formula	space group	case	theory	remark	result
AsC₂Hf₄Sb	P6̄m2, #187	substitutional Ti impurity at the Hf site (site 1 of 2), 1 out of 16	HSE06 hybrid DFT	-	density of states within about 0.4 eV of the Fermi level 0.362 states/eV per atom
Ca2Mg3Ir	P63/mmc	-	vdW-DF	-	density of states within about 0.4 eV of the Fermi level 0.577 states/eV per atom
GeMo₄Si₂V	C2/c, #15	substitutional Zn impurity at the Ge site, 1 out of 4	r2SCAN meta-GGA	-	lattice constant a 10.83 Å; lattice constant b 9.697 Å; lattice constant c 4.826 Å; mean distance from the doped site to its 10 nearest neighbours 2.613 Å; change in volume per atom -0.209 %
ordered Hf₀.₅Ti₁.₅Cu	P4mm, #99	-	HSE06 hybrid DFT	-	density of states within about 0.4 eV of the Fermi level 0.421 states/eV per atom
ordered NbW₁.₅Mo₀.₅C₃	Pmm2, #25	neutral C-site vacancy (site 3 of 6), 48 atoms/cell	DFT (PBEsol)	-	density of states within about 0.4 eV of the Fermi level 0.430 states/eV per atom
La₂BiS (lanthanum bismuth sulfide)	R3̄m, #166	-	DFT (PBEsol)	-	energy of formation -1.59 eV per atom
GeS₂Sc₄	P2₁/m, #11	substitutional Pb impurity at the Ge site, 1 out of 4	HSE06 hybrid DFT	-	density of states within about 0.4 eV of the Fermi level 0.469 states/eV per atom
Ti₂TaMo₆ intermetallic	C2/m, #12	-	MACE-MPA-0 (machine-learned potential)	-	energy of formation -0.09 eV per atom
Sr₂Au₂Bi intermetallic	Cmmm, #65	(110) surface plane, film thickness 4.5 Å	optB88-vdW	-	density of states within about 0.2 eV of the Fermi level 0.393 states/eV per atom
SrCuCo₂F₈ (strontium copper cobalt fluoride)	Cmmm, #65	(010) surface plane, film thickness 7.2 Å	MVS	-	largest spin moment on one atom 2.921 μB
SrMg₂Zn₂ intermetallic	I4/mmm, #139	(100) surface plane, film thickness 6.6 Å	HSE06 hybrid DFT	-	calculated band gap 0.00 eV
Cd₅Zn₂Se₇ (cadmium zinc selenide)	R3m, #160	substitutional Bi impurity at the Se site (site 3 of 7), 1 out of 21	HSE06 hybrid DFT	-	substitution energy 2.69 eV
MgY₂Ni intermetallic	P4/mmm, #123	neutral Mg-on-Ni antisite, 32 atoms/cell	mBEEF	-	density of states within about 0.4 eV of the Fermi level 0.707 states/eV per atom
CrMnNi₄ intermetallic	Amm2, #38	-	MACE-MPA-0 (machine-learned potential)	-	energy of formation 0.02 eV per atom
Co₂NiCu intermetallic	I4̄m2, #119	(100) surface plane, film thickness 5.3 Å	HSE12s	doubtful: the run may have ended in a false, metastable or unconverged electronic or spin state	work function 4.14 eV
CsSnGaF6	P1	neutral F interstitial, 27-atom cell, from the pure elements	SevenNet-l3i5 (machine-learned potential)	-	defect formation energy -2.17 eV
Ta₈Ag intermetallic	I4/mmm, #139	substitutional Li impurity at the Ag site, 1 out of 5	HSE06 hybrid DFT	-	substitution energy 0.69 eV
Ta₂Nb₃VC₃ (tantalum niobium vanadium carbide)	P3m1, #156	neutral Nb-on-Ta antisite (site 2 of 2), 36 atoms/cell	r2SCAN meta-GGA	-	density of states within about 0.4 eV of the Fermi level 0.388 states/eV per atom
orthorhombic zirconium(IV) molybdate	-	-	TM	doubtful: it includes the strain energy of another functional's geometry	energy of formation -2.33 eV per atom
MoCoNi₂ intermetallic	-	(001)-oriented film, approximately 8 Å in thickness, {0001}-oriented with respect to the parent hexagonal axes	r2SCAN meta-GGA	-	work function 5.13 eV
perovskite zinc metagermanate	Pnma, #62	substitutional Sn impurity at the Ge site, 1 out of 8	r2SCAN meta-GGA	-	lattice constant a 5.110 Å; lattice constant b 7.384 Å; lattice constant c 5.028 Å; mean distance from the doped site to its 6 nearest neighbours 2.032 Å; change in volume per atom 2.408 %
Sc₃Cu₄Sn₂ intermetallic	P31m, #157	substitutional Zn impurity at the Cu site (9-fold site), 1 out of 12	N12	-	density of states within about 0.4 eV of the Fermi level 0.578 states/eV per atom
SnGe2Te3	P3m1	-	LDA (VWN)	-	calculated widest gap near the Fermi level 0.398 eV; calculated gap between filled and empty levels 0.398 eV
Zr₂Ir₃In₂ intermetallic	R3̄m, #166	neutral Ir-site vacancy (11-fold site), 28 atoms/cell	vdW-DF	-	density of states within about 0.4 eV of the Fermi level 0.422 states/eV per atom
ordered HfS₀.₂Se₁.₈	Cm, #8	two-dimensional (2D) nanosheet, 2-layer slab	rev-vdW-DF2	doubtful	mean electron mass 0.35 electron masses
CaCu₃Se₃ (calcium copper selenide)	R3̄, #148	substitutional Mg impurity at the Ca site, 1 out of 4	vdW-DF2	-	density of states within about 0.4 eV of the Fermi level 0.604 states/eV per atom
La2NiPtO6	P21/c	(010) surface, 8.5 Å film	HSE12s	-	largest spin moment on one atom 1.736 μB
As₂Ge₂Te₅	P3̄m1, #164	substitutional Sb impurity at the Ge site, 1 out of 8	rVV10	-	substitution energy 0.43 eV
Ge₅Si	P2₁/m, #11	-	r²SCAN-L	-	hole mass (harmonic mean over directions) 0.083 m_e
ordered Hf₀.₅Zr₀.₅S₂	C2/c, #15	two-dimensional (2D) nanosheet, 2-layer slab	rVV10	-	electron affinity 5.37 eV
AsLa₂Te	R3m, #160	substitutional P impurity at the Te site, 1 out of 13	r2SCAN meta-GGA	-	lattice constant a 4.374 Å; lattice constant c 23.17 Å; mean distance from the doped site to its 6 nearest neighbours 3.170 Å; change in volume per atom -0.701 %
Ba2Ca3Ag2	C2/m	(110) surface, 8.4 Å film	HSE03	-	calculated band gap 0.00 eV